monoclinic Ga5Al2 (C2/c) was studied in DFT-r2SCAN, where its modulus of elasticity in shear equals 11.5 GPa, its Young's modulus (Y) equals 32.5 GPa, its Poisson's ratio equals 0.41, its volumetric mass density equals 5.34 g/cm³, its bulk modulus B equals 61.4 GPa and its universal elastic anisotropy (AU) equals 14.
tetragonal Mg4CuZn (I422) was studied in DFT-r2SCAN, where its modulus of elasticity in shear equals 20.6 GPa, its Young's modulus (Y) equals 55.0 GPa, its Poisson's ratio equals 0.34, its volumetric mass density equals 3.38 g/cm³, its bulk modulus B equals 56.4 GPa and its universal elastic anisotropy (AU) equals 7.9.
Within DFT-r2SCAN, tetragonal V4WCr5 (P4/mmm) is found to have a modulus of elasticity in shear of 75.5 GPa, a Young's modulus (Y) of 196 GPa, a Poisson's ratio of 0.30, a volumetric mass density of 8.36 g/cm³, a bulk modulus B of 162 GPa and a universal elastic anisotropy (AU) of 0.95.
hexagonal Sc2Fe3Al (P63/mmc) was studied in DFT-r2SCAN, where its modulus of elasticity in shear equals 67.3 GPa, its Young's modulus (Y) equals 166 GPa, its Poisson's ratio equals 0.23, its volumetric mass density equals 5.15 g/cm³, its bulk modulus B equals 103 GPa and its universal elastic anisotropy (AU) equals 0.09.
tetragonal La2MgCSb (P4/mmm) was studied in DFT-r2SCAN, where its modulus of elasticity in shear equals 46.5 GPa, its Young's modulus (Y) equals 115 GPa, its Poisson's ratio equals 0.23, its volumetric mass density equals 5.82 g/cm³, its bulk modulus B equals 71.3 GPa and its universal elastic anisotropy (AU) equals 0.23.
La6ON5 (C2/m) was studied in DFT-r2SCAN, where its modulus of elasticity in shear equals 70.3 GPa, its Young's modulus (Y) equals 179 GPa, its Poisson's ratio equals 0.27, its volumetric mass density equals 6.93 g/cm³, its bulk modulus B equals 132 GPa and its universal elastic anisotropy (AU) equals 0.00.
orthorhombic SrLaNi2Sn4 (Amm2) was studied in DFT-r2SCAN, where its modulus of elasticity in shear equals 36.7 GPa, its Young's modulus (Y) equals 94.3 GPa, its Poisson's ratio equals 0.28, its volumetric mass density equals 7.10 g/cm³, its bulk modulus B equals 72.0 GPa and its universal elastic anisotropy (AU) equals 0.30.
Within DFT-r2SCAN, hexagonal Ta5Ge3C (P63/mcm) is found to have a modulus of elasticity in shear of 115 GPa, a Young's modulus (Y) of 293 GPa, a Poisson's ratio of 0.27, a volumetric mass density of 13.9 g/cm³, a bulk modulus B of 215 GPa and a universal elastic anisotropy (AU) of 0.10.
orthorhombic Sr4Fe4O11 (Cmmm) was studied in r²SCAN+U, where its modulus of elasticity in shear equals 83.0 GPa, its Young's modulus (Y) equals 210 GPa, its Poisson's ratio equals 0.27, its volumetric mass density equals 5.37 g/cm³, its bulk modulus B equals 149 GPa and its universal elastic anisotropy (AU) equals 0.19.
YRh5SnP2 (P4/mmm) was studied in DFT-r2SCAN, where its modulus of elasticity in shear equals 103 GPa, its Young's modulus (Y) equals 259 GPa, its Poisson's ratio equals 0.26, its volumetric mass density equals 9.40 g/cm³, its bulk modulus B equals 184 GPa and its universal elastic anisotropy (AU) equals 0.12.
Within DFT-r2SCAN, tetragonal ZrTiMoRh (P4mm) is found to have a modulus of elasticity in shear of 45.4 GPa, a Young's modulus (Y) of 126 GPa, a Poisson's ratio of 0.38, a volumetric mass density of 8.43 g/cm³, a bulk modulus B of 178 GPa and a universal elastic anisotropy (AU) of 1.6.
orthorhombic perovskite GdRuO3 was studied in DFT-r2SCAN, where its modulus of elasticity in shear equals 74.6 GPa, its Young's modulus (Y) equals 199 GPa, its Poisson's ratio equals 0.34, its volumetric mass density equals 8.69 g/cm³, its bulk modulus B equals 197 GPa and its universal elastic anisotropy (AU) equals 0.58.
Within DFT-r2SCAN, monoclinic Y3Ir2Si4 (C2/m) is found to have a modulus of elasticity in shear of 70.5 GPa, a Young's modulus (Y) of 178 GPa, a Poisson's ratio of 0.26, a volumetric mass density of 7.53 g/cm³, a bulk modulus B of 123 GPa and a universal elastic anisotropy (AU) of 0.70.
Within r²SCAN+rVV10, monoclinic C2H4CdCl2N4 (P21/c) is found to have a modulus of elasticity in shear of 13.4 GPa, a Young's modulus (Y) of 34.7 GPa, a Poisson's ratio of 0.30, a volumetric mass density of 2.80 g/cm³, a bulk modulus B of 23.6 GPa and a universal elastic anisotropy (AU) of 2.5.
Within DFT-r2SCAN, hexagonal HfCoSn (P-62m) is found to have a modulus of elasticity in shear of 80.1 GPa, a Young's modulus (Y) of 204 GPa, a Poisson's ratio of 0.27, a volumetric mass density of 11.4 g/cm³, a bulk modulus B of 149 GPa and a universal elastic anisotropy (AU) of 0.83.
Within DFT-r2SCAN, cubic LaIrF6 (Fm-3m) is found to have a modulus of elasticity in shear of 26.6 GPa, a Young's modulus (Y) of 72.3 GPa, a Poisson's ratio of 0.36, a volumetric mass density of 4.57 g/cm³, a bulk modulus B of 84.7 GPa and a universal elastic anisotropy (AU) of 14.
triclinic C12H16CoN6O2S2 (P-1) was studied in r²SCAN+rVV10, where its modulus of elasticity in shear equals 6.0 GPa, its Young's modulus (Y) equals 15.8 GPa, its Poisson's ratio equals 0.31, its volumetric mass density equals 1.64 g/cm³, its bulk modulus B equals 13.4 GPa and its universal elastic anisotropy (AU) equals 4.5.
Within DFT-r2SCAN, trigonal SrB12H12 (strontium closo-dodecaborate) (P31c) is found to have a modulus of elasticity in shear of 12.2 GPa, a Young's modulus (Y) of 30.8 GPa, a Poisson's ratio of 0.26, a volumetric mass density of 1.55 g/cm³, a bulk modulus B of 21.7 GPa and a universal elastic anisotropy (AU) of 0.17.
orthorhombic Ba2CaAl2Ge2 (Immm) was studied in DFT-r2SCAN, where its modulus of elasticity in shear equals 22.2 GPa, its Young's modulus (Y) equals 55.3 GPa, its Poisson's ratio equals 0.24, its volumetric mass density equals 4.11 g/cm³, its bulk modulus B equals 35.2 GPa and its universal elastic anisotropy (AU) equals 0.78.
Zr3RhCu2Al3 (P-62m) was studied in DFT-r2SCAN, where its modulus of elasticity in shear equals 68.2 GPa, its Young's modulus (Y) equals 176 GPa, its Poisson's ratio equals 0.29, its volumetric mass density equals 6.43 g/cm³, its bulk modulus B equals 140 GPa and its universal elastic anisotropy (AU) equals 0.89.
orthorhombic CsHSi2O5 (Pnma) was studied in DFT-r2SCAN, where its modulus of elasticity in shear equals 13.8 GPa, its Young's modulus (Y) equals 36.0 GPa, its Poisson's ratio equals 0.30, its volumetric mass density equals 3.16 g/cm³, its bulk modulus B equals 29.4 GPa and its universal elastic anisotropy (AU) equals 1.2.
rhombohedral Ba2Pd6SiP (R-3m) was studied in DFT-r2SCAN, where its modulus of elasticity in shear equals 28.2 GPa, its Young's modulus (Y) equals 77.5 GPa, its Poisson's ratio equals 0.37, its volumetric mass density equals 7.85 g/cm³, its bulk modulus B equals 101 GPa and its universal elastic anisotropy (AU) equals 0.50.
Within r²SCAN+U, monoclinic Sr3Co2NbO9 (C2) is found to have a modulus of elasticity in shear of 73.0 GPa, a Young's modulus (Y) of 187 GPa, a Poisson's ratio of 0.28, a volumetric mass density of 5.65 g/cm³, a bulk modulus B of 141 GPa and a universal elastic anisotropy (AU) of 0.49.
HfPd6Sb (P4/mmm) was studied in DFT-r2SCAN, where its modulus of elasticity in shear equals 64.2 GPa, its Young's modulus (Y) equals 172 GPa, its Poisson's ratio equals 0.34, its volumetric mass density equals 12.2 g/cm³, its bulk modulus B equals 175 GPa and its universal elastic anisotropy (AU) equals 0.43.